Compound & Symmetry & System & Theory & Remark & Energy relative to the FM-initialized state [meV per Mn atom] \\
\hline
Mn$_{3}$NP & Cmcm & without spin polarization & OFR2 & doubtful: it includes the strain energy of another functional's geometry & 216.9 \\
manganese trifluoride (MnF$_{3}$) & Pm$\bar{3}$m & without spin polarization & r2SCAN & doubtful: it includes the strain energy of another functional's geometry & 3630 \\
HfMnGaC & P$\bar{6}$m2 & without spin polarization & vdW-DF-cx+SOC & doubtful: it includes the strain energy of another functional's geometry & 80.56 \\
MgMnSn & P4/nmm & ↑↓↑↓ spin stacking of (100) planes & r2SCAN & doubtful: it includes the strain energy of another functional's geometry & -159.9 \\